Crystal  Theory  Remark  Result
a-Al2O3 with a TiY metal gate  r2SCAN with HSE06 band edges  a learned potential made the glass; doubtful  φ_Bp 4.94 eV
I-4 Ni3P(100) on I-42d CuPN2(101)  r2SCAN+rVV10  -  shortest interatomic distance across the interface 1.87 Å; interface dipole (ID) -0.278 eV
cubic AlP(111)A grown on trigonal SrMg2As2(0001), coincidence cell 2  r2SCAN+rVV10 with HSE06 band edges  -  valence-band edge of the film above that of the substrate -0.120 eV; conduction-band edge of the film above that of the substrate 0.287 eV
Fm-3m Au(100) on Pm-3m Na3OCl(100), fit 2  r2SCAN+rVV10  this method failed a lab check: work of separation  work of separation 1.03 J m-2